With r2SCAN, we obtain for orthorhombic Ca2ZnSi (Amm2) (spin-orbit: if heavy) an electrical resistivity due to phonon scattering at 300 K in the direction of highest conductivity (r²SCAN plus any spin-orbit coupling correction) of 27.87 μΩ-cm, a r2SCAN electrical resistivity anisotropy ratio (max/min, including any SOC correction) of 1.89, an electrical resistivity due to phonon scattering at 77 K in the Ziman approximation, using r2SCAN with any correction for spin-orbit interaction of 5.24 μΩ-cm, a d ln ρe-ph/dT at T = 300 K (r2SCAN, SOC-corrected where applicable) of 0.364 % per K, a Drude momentum relaxation time of electrons at 300 K in r2SCAN, with any spin-orbit coupling correction included of 18.1 fs and an unscreened free-carrier plasma energy (r2SCAN meta-GGA, any SOC correction included) of 2.79 eV.